First-principles data

PBEsol+DMFT gives Mn replacing Hf (14-fold site) in GaHf₃C [Cmcm] (with 8.33% manganese) a highest long-lived on-site d-electron moment in the paramagnetic (PM) phase of 2.568 μ_B and a maximum instantaneous local moment of a d shell of 3.030 μ_B.

r²SCAN+rVV10 predicts that Co replacing Cu in Bi₃CuLa₅ [P6₃/mcm] (substituted fraction x = 1/4) (remark: doubtful: the cells may be in different spin or electronic states, so their differences needn't come from the stated change) has an electronic density of states near the Fermi level (within about 0.4 eV) of 0.785 states/eV per atom, a spin polarization near EF of -1.33 % and a net spin magnetization integrated over the cell of 7.057 μ_B.

HSE06 predicts that the (010) surface of VK₂Cl₃F [Immm] (9.8 Å thick) (remark: not the ground state) has an ionization potential of 4.42 eV.

MS2 gives a neutral vacancy on the Pb sublattice (site 1 of 3) in Pb₃Mg₂S₃Se₂ [Cm] (30-atom cell, chemical potentials of the pure elements) (remark: doubtful: it includes the strain energy of another functional's geometry) an E_f of 2.15 eV.